| Compound | Case | Method | Remark | E(+1/0) − E_V, with E_V of amorphous Al2O3 [eV] |
|---|---|---|---|---|
| V_O + H near the interface of a-Al2O3 on a-SiO2 | 1.2 Å into the amorphous Al2O3 from interface 1 | HSE06 | one site in one model; a metastable level; the glass itself may hold the carrier; this method missed its lab check | 5.03 |